Computed values

## ScAgAu$_2$ (Pmmn, #59), 197Au Mössbauer spectrum
r2SCAN meta-GGA results
ΔE$_Q$(Au): 0.39 mm/s
electric field gradient V$_{zz}$ at Au: 3.65 ×10²¹ V/m²
quadrupole asymmetry parameter for gold: 0.17

## Sc$_2$PtCuGa$_4$ (Amm2, #38)
r2SCAN meta-GGA results
electric field gradient V$_{zz}$ at Pt: 13.8 ×10²¹ V/m²
quadrupole asymmetry parameter for platinum: 0.11

## LaCeH$_2$S$_2$ (P$\bar{6}$m2, #187)
r2SCAN meta-GGA results
effective density of states in the valence band at 300 K: 1.3e+21 per cm³
ΔE to next VB (same spin): 0.00 eV
absolute VBM↑–VBM↓ separation: 2.07 eV

## TiTa$_2$O$_6$ (P4$_2$/mnm, #136)
r2SCAN+U shifted to the HSE06 gap results
direct contribution to the absorption coefficient at 589 nm: 26 per μm
ideal solar cell efficiency for a 0.5 μm thick absorber with direct absorption only: 30.8 %

## R3m Sb2TeSe2(0001) on P63mc CdS(0001)A
r2SCAN+rVV10 with HSE06 band edges results
remark: this method missed its lab check
E$_v$(film) - E$_v$(substrate): 0.54 eV

## ordered Hf$_{0.5}$Ti$_{0.5}$O$_2$ (P2/c, #13), substitutional Cr on the Hf site (Cr$_{Hf}$), growth conditions giving the lowest defect formation energy
r2SCAN with HSE06 band edges results
remark: further charges may be stable
formation energy (E$_F$ = E$_g$/2): 1.08 eV

## NbO(AsO$_4$) (P4/n, #85), As-on-Nb antisite defect (As$_{Nb}$), growth conditions giving the lowest defect formation energy
r2SCAN with HSE06 band edges results
remark: further charges may be stable
formation energy (E$_F$ = E$_g$/2): 1.39 eV

## Ca$_2$CuFeO$_3$S (P4/nmm, #129)
r2SCAN + spin-orbit coupling results
orbital moment per Fe atom (M ∥ c): 0.016 μB
orbital moment μ$_L$ of Fe with magnetisation parallel to [110]: 0.017 μB

## ordered MgTe$_{0.75}$S$_{0.25}$ (Pmm2, #25)
r2SCAN+rVV10 results
RMS atomic displacement (S, a axis, 298 K): 0.115 Å
S rms displacement from equilibrium along b, ⟨u_b²⟩^(1/2), at 298 K: 0.117 Å
root-mean-square displacement of sulfur along the c axis at 298 K: 0.122 Å

## Ba$_5$Si$_2$Sb (I4/mcm, #140)
r2SCAN meta-GGA results
number of electrons in occupied 5p states per Ba atom: 6.0
Ba 5p-band center vs. E$_F$ (occupied states): -14.36 eV
number of electrons in occupied 3p states per Si atom: 4.0
Si 3p-band center vs. E$_F$ (occupied states): -1.53 eV
number of electrons in occupied 5s states per Sb atom: 1.8
Sb 5s-band center vs. E$_F$ (occupied states): -8.91 eV

## MnFeB2 (Pmn21)
r2SCAN + spin-orbit coupling results
manganese orbital moment m$_{orb}$ for S ∥ a: 0.015 μB
iron orbital moment m$_{orb}$ for S ∥ a: 0.034 μB
m$_{orb}$(Mn) for M ∥ b: 0.019 μB
m$_{orb}$(Fe) for M ∥ b: 0.040 μB

## R-3 CaSnO3(10-14) on Pna21 BiInO3(100)
r2SCAN+rVV10 with HSE06 band edges results
E$_c$(film) - E$_c$(substrate): -0.43 eV

## cubic diamond (C), substitutional P neighboring substitutional P (P$_{C}$–P$_{C}$)
r2SCAN meta-GGA results
lowest energy found at a separation of 2.52 Å relative to the nearest-neighbor pair (charge state +2): -1.79 eV
lowest energy found at a separation of 2.95 Å relative to the nearest-neighbor pair (charge state +2): -1.95 eV
lowest energy found at a separation of 3.56 Å relative to the nearest-neighbor pair (charge state +2): -2.02 eV

## Ca2AuGa (P21/m), 197Au Mössbauer spectrum
r2SCAN meta-GGA results
ΔE$_Q$(Au): 2.40 mm/s
electric field gradient V$_{zz}$ at Au: 19.8 ×10²¹ V/m²
quadrupole asymmetry parameter for gold: 0.95

## Sr4MgZn2 (R-3m)
r2SCAN meta-GGA results
maximum ρλ over the transport axes: 50.1 ×10⁻¹⁶ Ω m²

## MnNi$_{15}$Zn$_4$ (P4/mmm, #123)
r2SCAN + spin-orbit coupling results
orbital moment per Mn atom (M ∥ c): 0.014 μB
manganese orbital moment m$_{orb}$ for S ∥ a: 0.013 μB

## SrB$_2$O$_4$ (Pbcn, #60), substitutional Ge on the B site (Ge$_{B}$), growth conditions giving the lowest defect formation energy
r2SCAN with HSE06 band edges results
remark: further charges may be stable
formation energy in the +1 charge state with the Fermi level at the valence band maximum: -1.35 eV

## bilayer with YOI on top of PbBi$_2$Te$_4$
r2SCAN+rVV10 with HSE06 band edges results
E$_c$(top layer) - E$_c$(bottom layer): 2.614 eV

## YScC (P3m1, #156)
r2SCAN+rVV10 results
Y 4d contribution to N(E$_F$) in states per eV per Y atom: 0.56
Sc 3d contribution to N(E$_F$) in states per eV per Sc atom: 0.57
C 2p contribution to N(E$_F$) in states per eV per C atom: 0.095

## Rh3AuZn4 (Pmmm)
r2SCAN meta-GGA results
spectral width of the hyperbolic regime: 0.00 eV

## CrMnB3 (Cmcm)
r2SCAN + spin-orbit coupling results
orbital moment per Mn atom (M ∥ c): 0.013 μB
chromium orbital moment m$_{orb}$ for S ∥ a: -0.010 μB
manganese orbital moment m$_{orb}$ for S ∥ a: 0.015 μB

## SrIrO$_4$ (Cmc2$_1$, #36)
r2SCAN meta-GGA results
electric field gradient V$_{zz}$ at Ir: -20.6 ×10²¹ V/m²
quadrupole asymmetry parameter for iridium: 0.89

## PtAu$_2$In$_2$Bi$_2$ (C2/m, #12), 197Au Mössbauer spectrum
r2SCAN+rVV10 results
ΔE$_Q$(Au): -2.05 mm/s
electric field gradient V$_{zz}$ at Au: -18.9 ×10²¹ V/m²
quadrupole asymmetry parameter for gold: 0.34

## La$_3$CuO (Cmcm, #63)
r2SCAN meta-GGA results
magnetic moment: 0.00 μ_B/atom